Simulation summary

crystal & system & method & remark & log₁₀ of the equilibrium fractional surface coverage of the undissociated molecule at 250 °C, reactions excluded \\
\hline
amorphous Al2O3 with 7.2 OH per 100 Å² of surface & trimethylindium adsorbed on a full inhibitor layer of aniline (bound by aniline + OH* → C6H6N* + H2O; 4.5 per nm²), less one molecule per cell,, cell footprint 1.11 nm², gas pressure set to 10 Pa & transition-state theory on HSE06-D3(BJ)//r2SCAN+rVV10 & not checked against measurements; one patch of a glass that a learned potential made; the slab has a lower form; with estimated vibrations & -5.6 \\
amorphous Ta2O5 with 4.7 OH per 100 Å² of surface & (1,3-cyclohexadiene)(p-cymene)ruthenium adsorbed, cell footprint 1.27 nm², gas pressure set to 10 Pa & transition-state theory on rev-vdW-DF2//r2SCAN+rVV10 & not checked against measurements; one patch of a glass that a learned potential made; the slab has a lower form & -4.6 \\